OH-terminated α-cristobalite SiO₂(101) bearing 4.9 single Si–OH groups per square nanometer, C atom (in C13H17HfO4; bonded to H, 2 C and Hf; C-C 1.48 to 1.54 Å, C-Hf 2.29 Å) of the adsorbed product of the step O-Hf(MeCp)2(OMe)* + O3 → O-Hf(MeCp)(OMe)(MeCpO3)* (earlier: Hf(MeCp)2Me(OMe) binds at O-H and loses Me as CH4), areal coverage of 0.61 per square nanometer / HSE06 ΔSCF on r²SCAN+rVV10 geometries (remark: not checked against measurements; the product may have lower forms) / core-level C 1s binding-energy shift (relative to C bonded to H, 2 C and Hf in gaseous Hf(MeCp)2Me(OMe), 1.42, 1.42 and 2.50 Å from its heavy neighbours): -0.55 eV